Q: What does r²SCAN+rVV10 give for a w-GaN(0001) capacitor (Cr(110) electrodes, shorted, V = 0) (8 cation planes thick, bcc Cr strained to fit the film, single domain, at the interface that the polarization points away from) (remark: not checked against measurements; an interface reacted)?
A: The areal density of N(film)–Cr(electrode) contacts is 36.5 per nm², the minimum d(N–Cr) across the interface (film N, electrode Cr) is 1.81 angstrom, the interatomic distance averaged over N(film)···Cr(electrode) contacts is 2.03 angstrom, the areal density of Ga(film)–Cr(electrode) contacts is 31.9 per nm², the minimum d(Ga–Cr) across the interface (film Ga, electrode Cr) is 2.48 angstrom and the interatomic distance averaged over Ga(film)···Cr(electrode) contacts is 2.67 angstrom.